First-principles data

At the r2SCAN+rVV10 level, a free-standing (011) slab of polar orthorhombic (Pca21) HfO2 with 8 cation layers (uncapped clean surfaces, c-axis polar) (remark: not checked against measurements; it may have no barrier to the lower form; only metastable) shows a mean nearest-neighbor cation–anion distance in cation layer 1 from the polarization's positive face of 2.066 angstrom, a mean nearest-neighbor cation–anion distance in cation layer 2 from the polarization's positive face of 2.135 angstrom, a mean nearest-neighbor cation–anion distance in cation layer 3 from the polarization's positive face of 2.112 angstrom, a mean nearest-neighbor cation–anion distance in cation layer 4 from the polarization's positive face of 2.104 angstrom, a mean nearest-neighbor cation–anion distance in cation layer 5 from the polarization's positive face of 2.112 angstrom and a mean nearest-neighbor cation–anion distance in cation layer 6 from the polarization's positive face of 2.123 angstrom.